Simulation summary

Formula & Symmetry & Theory & Result & experiment \\
\hline
hexagonal Laves phase YRu2 & - & PBE & computed band gap 0.0 eV & band gap = 0 eV (C14, a metal, no gap) \\
Mg2BiI & P-3m1, No. 164 & r²SCAN+rVV10 & density 5.18 g/cm³; energy above competing phases 44 meV/atom; cohesive energy 2.51 eV/atom & - \\